Simulation summary

crystal	symmetry	system	functional	valence band maximum below the vacuum level [eV]
CuBiTeSe	#26	(010) face, 13.1 Å thick film	PW91	4.70
ZrSSe	-	2D slab	DFT (LDA)	6.17